alpha-cristobalite SiO$_{2}$ (101) surface carrying 4.9 × 10¹⁴ single silanols/cm², band of the O-H stretch of OH bonded to Hf and Si (one mode per cell) at the reacting site after the step O-H* + Hf(NEt2)4 → O-Hf(NEt2)3* + HNEt2, lateral cell size 1.6 nm² / rev-vdW-DF2 (remark: such values missed their lab check in r2SCAN+rVV10; the product may have lower forms) / ν̃_harm 3566 1/cm